Formula, Space group, System, Method, Remark, Surface formation energy [J/m2]
thallium cadmium oxide TlCd4O4, I4/m, (321) surface plane, PBEsol, -, 0.5
cerium hafnium oxide CeHf7O16, P1, (001) surface plane, r2SCAN, -, 1.5
strontium gallium niobium oxide Sr2GaNbO6, Fm-3m, (210) surface plane, r2SCAN, -, 1.4
potassium mercury cadmium sulfide K2Hg2CdS4, Pbcn, (101) surface plane, r2SCAN+rVV10, -, 0.4
intermetallic AgSn3, Pmmm, (001) surface plane, r2SCAN, perhaps lowered by a distortion, 0.3
orthorhombic Ca2Si, Pnma, (100) surface, r2SCAN, -, 0.8
LiSi2As3, Cmc21, (110) surface, r2SCAN+rVV10, -, 0.7
titanium ruthenium arsenide TiRuAs, P-62m, (20-21) surface plane, r2SCAN+rVV10, -, 1.8
lithium calcium orthophosphate, P6_3, (11-22) surface plane, r2SCAN, perhaps lowered by a distortion, 0.9
ruthenium silicide Ru5Si3, Pbam, (001) surface plane, r2SCAN, -, 2.3
Sr2HfO4, Pbca, (010) surface, r2SCAN, -, 1.1
WTc4Si3, I4/mcm, (211) surface, r2SCAN, -, 2.3
intermetallic Pd5Cu2In2, P4_2/mnm, (100) surface plane, r2SCAN, -, 1.5
CaDy2Ta2WN6, C222_1, (010) surface plane, r2SCAN, -, 2.1
TaNiB2, Pnma, "(201) surface, no spin", r2SCAN, -, 3.1
Au3AsS3, P-43m, (100) surface, r2SCAN+rVV10, -, 0.3